First-principles data

Calculations on an NbOI2-type monolayer of NbOI2 (at +2% biaxial strain, in a form with no polar shift, on the polar form's lattice) with PBEsol (remark: not checked against measurements) yield an E − E_polar of 58.85 meV per 8-atom cell.